Simulation summary

At the HSEsol level, a vacancy of B next to interstitial H in cubic BAs in F-43m (in its lowest form at each charge) (remark: not checked against measurements) shows an algebraically smallest eigenvalue of P$_{ij}$, the elastic dipole tensor, in the 0 charge state (positive if the crystal expands) of -0.1 eV, a P$_{2}$ (q = 0), elastic dipole tensor eigenvalue with P$_{1}$ ≤ P$_{2}$ ≤ P$_{3}$ (positive for expansion) of -0.1 eV and a largest eigenvalue of the defect force-dipole tensor at charge 0 (positive when the defect expands the lattice) of 8.3 eV.

At the DD-r2SCAN level, B on Si's site next to interstitial H in 4H-SiC in P63mc (in its lowest form at each charge) (remark: not checked against measurements) shows an algebraically smallest eigenvalue of P$_{ij}$, the elastic dipole tensor, in the 0 charge state (positive if the crystal expands) of -8.2 eV, a P$_{2}$ (q = 0), elastic dipole tensor eigenvalue with P$_{1}$ ≤ P$_{2}$ ≤ P$_{3}$ (positive for expansion) of -8.2 eV and a largest eigenvalue of the defect force-dipole tensor at charge 0 (positive when the defect expands the lattice) of 10.4 eV.

At the r²SCAN level, Hf at the Ge position in alpha-quartz GeO$_{2}$ in P3$_{1}$21 (energetically preferred configuration in each charge state) (remark: not checked against measurements) shows an algebraically smallest eigenvalue of P$_{ij}$, the elastic dipole tensor, in the 0 charge state (positive if the crystal expands) of 1.8 eV, a P$_{2}$ (q = 0), elastic dipole tensor eigenvalue with P$_{1}$ ≤ P$_{2}$ ≤ P$_{3}$ (positive for expansion) of 4.1 eV and a largest eigenvalue of the defect force-dipole tensor at charge 0 (positive when the defect expands the lattice) of 6.9 eV.

At the PBEsol level, Cu on Zn's site next to a vacancy of Zn in wurtzite ZnO in P63mc (in the lowest form on its migration path) (remark: a rival form or path lies close; the supercell may bias an open shell's anisotropy; not checked against measurements) shows a minimum eigenvalue of the elastic dipole tensor P(q = -2), electron chemical potential at the VBM (positive for a defect that expands the host) of -2.0 eV, a middle principal elastic dipole moment at charge -2, Fermi level at VBM (sign convention: positive expands the crystal) of -0.5 eV and a maximum principal elastic dipole, charge -2, E$_{F}$ − E$_{VBM}$ = 0 (positive for expansion) of 0.7 eV.

According to DD-r2SCAN, C at the O position paired with C at the O position in HfO$_{2}$ in Pca2$_{1}$ (energetically preferred configuration in each charge state) (remark: the supercell may bias an open shell's anisotropy; not checked against measurements) has a minimum eigenvalue of the elastic dipole tensor P(q = +1), electron chemical potential at the VBM (positive for a defect that expands the host) of -2.9 eV, a middle principal elastic dipole moment at charge +1, Fermi level at VBM (sign convention: positive expands the crystal) of 11.6 eV and a maximum principal elastic dipole, charge +1, E$_{F}$ − E$_{VBM}$ = 0 (positive for expansion) of 24.3 eV.

At the DD-r2SCAN level, F at the O position paired with Al at the La position in hexagonal La$_{2}$O$_{3}$ in P-3m1 (energetically preferred configuration in each charge state) (remark: not checked against measurements) shows a minimum eigenvalue of the elastic dipole tensor P(q = +1), electron chemical potential at the VBM (positive for a defect that expands the host) of -12.1 eV, a middle principal elastic dipole moment at charge +1, Fermi level at VBM (sign convention: positive expands the crystal) of -9.4 eV and a maximum principal elastic dipole, charge +1, E$_{F}$ − E$_{VBM}$ = 0 (positive for expansion) of 1.7 eV.

At the DD-r2SCAN level, Pt at the Al position in AlN (energetically preferred configuration in each charge state) (remark: not checked against measurements) shows a minimum eigenvalue of the elastic dipole tensor P(q = +1), electron chemical potential at the VBM (positive for a defect that expands the host) of 6.5 eV, a middle principal elastic dipole moment at charge +1, Fermi level at VBM (sign convention: positive expands the crystal) of 8.3 eV and a maximum principal elastic dipole, charge +1, E$_{F}$ − E$_{VBM}$ = 0 (positive for expansion) of 8.3 eV.

At the PBEsol level, Mn at the Al position in C16 CuAl$_{2}$ (remark: not checked against measurements) shows a lowest principal elastic dipole moment (positive sign: defect expands the lattice) of -4.3 eV, an intermediate eigenvalue of the elastic dipole tensor (positive for lattice expansion) of -2.9 eV and a largest principal value of the elastic dipole tensor (positive for lattice expansion) of -0.7 eV.

At the HSE06 level, an interstitial Pd atom in GaN (at the global minimum of its migration energy profile) (remark: not checked against measurements) shows an algebraically smallest eigenvalue of P$_{ij}$, the elastic dipole tensor, in the 0 charge state (positive if the crystal expands) of 21.3 eV, a P$_{2}$ (q = 0), elastic dipole tensor eigenvalue with P$_{1}$ ≤ P$_{2}$ ≤ P$_{3}$ (positive for expansion) of 24.6 eV and a largest eigenvalue of the defect force-dipole tensor at charge 0 (positive when the defect expands the lattice) of 30.5 eV.

At the r²SCAN level, an interstitial O atom paired with an interstitial H atom in Si (energetically preferred configuration in each charge state) shows a minimum eigenvalue of the elastic dipole tensor P(q = +1), electron chemical potential at the VBM (positive for a defect that expands the host) of 5.8 eV, a middle principal elastic dipole moment at charge +1, Fermi level at VBM (sign convention: positive expands the crystal) of 8.0 eV and a maximum principal elastic dipole, charge +1, E$_{F}$ − E$_{VBM}$ = 0 (positive for expansion) of 17.0 eV.

At the r²SCAN level, interstitial Ga in MgO in Fm-3m (in the lowest form on its migration path) (remark: a rival form or path lies close; not checked against measurements) shows a minimum eigenvalue of the elastic dipole tensor P(q = +1), electron chemical potential at the VBM (positive for a defect that expands the host) of 26.2 eV, a middle principal elastic dipole moment at charge +1, Fermi level at VBM (sign convention: positive expands the crystal) of 26.2 eV and a maximum principal elastic dipole, charge +1, E$_{F}$ − E$_{VBM}$ = 0 (positive for expansion) of 39.7 eV.

At the HSE06 level, an interstitial Pd atom in beta-Ga$_{2}$O$_{3}$ in C2/m (at the global minimum of its migration energy profile) (remark: a rival form or path lies close; not checked against measurements) shows a minimum eigenvalue of the elastic dipole tensor P(q = +2), electron chemical potential at the VBM (positive for a defect that expands the host) of 8.9 eV, a middle principal elastic dipole moment at charge +2, Fermi level at VBM (sign convention: positive expands the crystal) of 18.8 eV and a maximum principal elastic dipole, charge +2, E$_{F}$ − E$_{VBM}$ = 0 (positive for expansion) of 28.5 eV.

According to DD-r2SCAN, Ni on C's site in C in Fd-3m (in its lowest form at each charge) has a minimum eigenvalue of the elastic dipole tensor P(q = +1), electron chemical potential at the VBM (positive for a defect that expands the host) of 17.1 eV, a middle principal elastic dipole moment at charge +1, Fermi level at VBM (sign convention: positive expands the crystal) of 17.3 eV and a maximum principal elastic dipole, charge +1, E$_{F}$ − E$_{VBM}$ = 0 (positive for expansion) of 32.7 eV.

According to r²SCAN, an interstitial H atom paired with B at the In position in InP (energetically preferred configuration in each charge state) has a minimum eigenvalue of the elastic dipole tensor P(q = +1), electron chemical potential at the VBM (positive for a defect that expands the host) of -10.2 eV, a middle principal elastic dipole moment at charge +1, Fermi level at VBM (sign convention: positive expands the crystal) of -10.2 eV and a maximum principal elastic dipole, charge +1, E$_{F}$ − E$_{VBM}$ = 0 (positive for expansion) of 0.0 eV.

At the DD-r2SCAN level, an interstitial H atom paired with C at the B position in c-BN (energetically preferred configuration in each charge state) (remark: not checked against measurements) shows a minimum eigenvalue of the elastic dipole tensor P(q = +1), electron chemical potential at the VBM (positive for a defect that expands the host) of 0.2 eV, a middle principal elastic dipole moment at charge +1, Fermi level at VBM (sign convention: positive expands the crystal) of 0.2 eV and a maximum principal elastic dipole, charge +1, E$_{F}$ − E$_{VBM}$ = 0 (positive for expansion) of 31.4 eV.

According to RPBE, a substitutional Sb impurity in alpha-Ti in P6$_{3}$/mmc (remark: the same calculation in PBEsol missed its lab check) has a lowest principal elastic dipole moment (positive sign: defect expands the lattice) of 1.2 eV, an intermediate eigenvalue of the elastic dipole tensor (positive for lattice expansion) of 1.2 eV and a largest principal value of the elastic dipole tensor (positive for lattice expansion) of 3.2 eV.

According to r²SCAN, Ti on Hf's site in HfSiO4 in I41/amd (in its lowest form at each charge) (remark: the supercell may bias an open shell's anisotropy; not checked against measurements) has a minimum eigenvalue of the elastic dipole tensor P(q = -2), electron chemical potential at the VBM (positive for a defect that expands the host) of 6.5 eV, a middle principal elastic dipole moment at charge -2, Fermi level at VBM (sign convention: positive expands the crystal) of 9.0 eV and a maximum principal elastic dipole, charge -2, E$_{F}$ − E$_{VBM}$ = 0 (positive for expansion) of 13.1 eV.

According to RPBE, the Cu–vacancy pair in Ir (at the global minimum of its migration energy profile) (remark: a rival form or path lies close; the same calculation in PBEsol missed its lab check) has a lowest principal elastic dipole moment (positive sign: defect expands the lattice) of -14.5 eV, an intermediate eigenvalue of the elastic dipole tensor (positive for lattice expansion) of -13.5 eV and a largest principal value of the elastic dipole tensor (positive for lattice expansion) of -13.4 eV.

According to r²SCAN, an interstitial H atom paired with N at the O position in corundum (Al$_{2}$O$_{3}$) (energetically preferred configuration in each charge state) (remark: the supercell may bias an open shell's anisotropy; not checked against measurements) has a minimum eigenvalue of the elastic dipole tensor P(q = +1), electron chemical potential at the VBM (positive for a defect that expands the host) of 0.5 eV, a middle principal elastic dipole moment at charge +1, Fermi level at VBM (sign convention: positive expands the crystal) of 3.2 eV and a maximum principal elastic dipole, charge +1, E$_{F}$ − E$_{VBM}$ = 0 (positive for expansion) of 17.4 eV.

At the HSE06 level, Se at the O position in monoclinic ZrO$_{2}$ (energetically preferred configuration in each charge state) (remark: the supercell may bias an open shell's anisotropy; not checked against measurements) shows a minimum eigenvalue of the elastic dipole tensor P(q = -1), electron chemical potential at the VBM (positive for a defect that expands the host) of 0.9 eV, a middle principal elastic dipole moment at charge -1, Fermi level at VBM (sign convention: positive expands the crystal) of 13.5 eV and a maximum principal elastic dipole, charge -1, E$_{F}$ − E$_{VBM}$ = 0 (positive for expansion) of 27.6 eV.

According to r²SCAN, an interstitial H atom in ZnTe (energetically preferred configuration in each charge state) (remark: not checked against measurements) has a minimum eigenvalue of the elastic dipole tensor P(q = +1), electron chemical potential at the VBM (positive for a defect that expands the host) of 5.0 eV, a middle principal elastic dipole moment at charge +1, Fermi level at VBM (sign convention: positive expands the crystal) of 5.0 eV and a maximum principal elastic dipole, charge +1, E$_{F}$ − E$_{VBM}$ = 0 (positive for expansion) of 6.8 eV.

At the RPBE level, O on C's site next to a vacancy of C in rock-salt TaC in Fm-3m (in the lowest form on its migration path) (remark: not checked against measurements) shows a lowest principal elastic dipole moment (positive sign: defect expands the lattice) of -0.8 eV, an intermediate eigenvalue of the elastic dipole tensor (positive for lattice expansion) of 0.2 eV and a largest principal value of the elastic dipole tensor (positive for lattice expansion) of 0.6 eV.

At the HSE06 level, Cu at the In position in bixbyite In$_{2}$O$_{3}$ (energetically preferred configuration in each charge state) (remark: the supercell may bias an open shell's anisotropy; not checked against measurements) shows a minimum eigenvalue of the elastic dipole tensor P(q = -1), electron chemical potential at the VBM (positive for a defect that expands the host) of -6.4 eV, a middle principal elastic dipole moment at charge -1, Fermi level at VBM (sign convention: positive expands the crystal) of -2.4 eV and a maximum principal elastic dipole, charge -1, E$_{F}$ − E$_{VBM}$ = 0 (positive for expansion) of -0.1 eV.

At the RPBE level, Mn on Ta's site next to a vacancy of Ta in Ta in Im-3m (in the lowest form on its migration path) (remark: the same calculation in PBEsol missed its lab check) shows a lowest principal elastic dipole moment (positive sign: defect expands the lattice) of -19.1 eV, an intermediate eigenvalue of the elastic dipole tensor (positive for lattice expansion) of -18.6 eV and a largest principal value of the elastic dipole tensor (positive for lattice expansion) of -18.6 eV.